Computed values

crystal, symmetry, case, theory, remark, result, experimental value
orthorhombic ordered Hf0.5Ti0.5Si (010), Pmc2_1, d_slab = 10.3 Å, DFT-LDA, doubtful: it includes the strain energy of another functional's geometry, surface energy per unit area 2.76 J/m2, -
rhombohedral SnPS3, R-3, -, GLLB-SC, -, calculated minimum direct band gap 2.828 eV, -
tetragonal Co3Pt2Ni2 intermetallic, I4/mmm, -, r2SCAN meta-GGA, doubtful: it includes the strain energy of another functional's geometry, E_f -0.05 eV atom⁻¹, -
tetragonal calcium nitride CaN2, I4/mmm, "O-for-N substitution (ON), sublattice concentration 1/16", r2SCAN meta-GGA, -, a-axis length 3.614 Å; lattice parameter c 5.964 Å; mean nearest-neighbor distance dNN of the dopant site 1.511 Å; change in cell volume per atom 1.921 %, -
pyrite-type PtSb2, Pa-3, "Pb substituting for Sb, 6.25% Pb", r2SCAN meta-GGA, -, a-axis length 6.518 Å; avg. dopant–NN distance (4 neighbors) 2.795 Å; change in cell volume per atom 0.791 %, -
tetragonal Y2PtZn intermetallic, P4/mmm, "Ga-for-Zn substitution (GaZn), 25% Ga doping", r2SCAN+D3(BJ)-ATM+SOC, -, D(E) averaged from about 0.4 eV below to about 0.4 eV above EF 0.533 states/eV per atom, -
rhombohedral Sb2SeTe2, R3m, "two-dimensional structure, 1-layer slab", rev-vdW-DF2, -, E_f -0.08 eV atom⁻¹, -
orthorhombic strontium calcium ruthenium oxide SrCaRu2O6, Amm2, "neutral O-site vacancy (VO) (site 4 of 4), 30-atom host supercell", GGA-PBE, -, D(E) averaged from about 0.4 eV below to about 0.4 eV above EF 0.664 states/eV per atom, -
monoclinic GaInO3 (100), C2/m, d_slab = 12.7 Å, GGA-PBEsol, -, ionization potential 6.74 eV, -
KRb2Au3Sb2, #166, "neutral Rb on the K site, 32-atom cell, chemical potentials of the pure elements", PET-OMat-S (machine-learned potential), -, ΔEf -0.10 eV, -
rhombohedral ordered In0.8Al0.2Sb (11-20), R3m, d_slab = 6.8 Å, PET-OMat-S (machine-learned potential), -, surface energy per unit area 0.38 J/m2, -
LaYTa2O8, P2, "Zr substituting for Ta (site 1 of 2), 1 in 4", vdW-DF, -, total spin magnetic moment of the cell 0.947 μ_B; maximum local spin moment 0.173 μ_B, -
hexagonal ordered In0.25Al0.75, P6_3/mmc, -, GGA-PBE, -, V/N 19.5 Å^3/atom, -
B33 NiZr (001), Cmcm, d_slab = 6.1 Å, GGA-PBEsol, -, vacuum work function 3.31 eV, -
tetragonal lanthanum iridium nickel arsenide LaIrNiAs2 (100), P4/nmm, d_slab = 4.4 Å, r2SCAN meta-GGA, -, D(E) averaged from about 0.2 eV below to about 0.2 eV above EF 0.508 states/eV per atom, -
alpha-WSi2 (101), -, d_slab = 12.0 Å, AM05, -, vacuum work function 4.92 eV, WSi2 (I4/mmm): work function 4.7 eV (300 K)